DFT results

Ba$_2$BiSbSe$_5$ (#36)
functional: r2SCAN+rVV10
electronic DOS at the Fermi energy: 0.016 per eV per atom

Cu$_3$RhSr$_3$ (#12)
functional: r2SCAN
electronic DOS at the Fermi energy: 0.39 per eV per atom

Ag$_2$MnS$_3$ (#9)
functional: r2SCAN
electronic DOS at the Fermi energy: 0.39 per eV per atom

Ge$_3$PZr$_5$ (#193)
functional: r2SCAN
electronic DOS at the Fermi energy: 0.38 per eV per atom